Formula  Symmetry  Functional  Average volume per atom [Å3/atom]
orthorhombic MnCr<sub>2</sub>TaO<sub>8</sub>  Cmmm, No. 65  r2SCAN+U  10.1
trigonal AgMgRuF<sub>6</sub>  P-31c, No. 163  r2SCAN  14.0